DFT results

r2SCAN+rVV10 predicts that a single Mo adatom on Cu(110) under 1.5% of biaxial tension (remark: this method missed its lab check on metal adatoms; one such structure, met by chance) has an adsorption energy referenced to the free atom, for the incorporated or reconstructed state of -3.514 eV.
RPBE gives a single Mo adatom on Co(0001) with Sn in a quarter of its top layer (remark: the same calculation in r2SCAN+rVV10 missed its lab check on metal adatoms; the added element's arrangement is assumed; one such structure, met by chance) an adsorption energy referenced to the free atom, for the incorporated or reconstructed state of -4.642 eV.
r2SCAN+rVV10 gives an isolated Ru adatom on 2 ML of pseudomorphic Cu on Ir(111) (remark: this method missed its lab check on metal adatoms; the added element's arrangement is assumed; one such structure, met by chance) an adsorption energy referenced to the free atom, for the incorporated or reconstructed state of -4.609 eV.
r2SCAN+rVV10 gives a single C adatom on monolayer WSe₂ (remark: not checked against measurements; one such structure, met by chance) an adsorption energy referenced to the free atom, for the incorporated or reconstructed state of -4.588 eV.
PBEsol gives a single Rh adatom at an A step (with a square microfacet), with Mg in every second site of its edge, of Rh(111) (remark: the same calculation in r2SCAN+rVV10 missed its lab check on metal adatoms; the added element's arrangement is assumed; one such structure, met by chance) an adsorption energy referenced to the free atom, for the incorporated or reconstructed state of -6.927 eV.
r2SCAN+rVV10 gives a single Cu adatom on two layers of pseudomorphic Al on Ru(0001) (remark: this method missed its lab check on metal adatoms; probably depends on the cell's size; the added element's arrangement is assumed; one such structure, met by chance) an adsorption energy referenced to the free atom, for the incorporated or reconstructed state of -4.785 eV.
r2SCAN+rVV10 gives a single W adatom on W(110) with Bi in a quarter of its top layer (remark: this method missed its lab check on metal adatoms; the added element's arrangement is assumed; one such structure, met by chance) an adsorption energy referenced to the free atom, for the incorporated or reconstructed state of -9.715 eV.
r2SCAN+rVV10 gives a single Co adatom at a B step (with a triangular microfacet) of Al(111) (remark: this method missed its lab check on metal adatoms; one such structure, met by chance) an adsorption energy referenced to the free atom, for the incorporated or reconstructed state of -4.863 eV.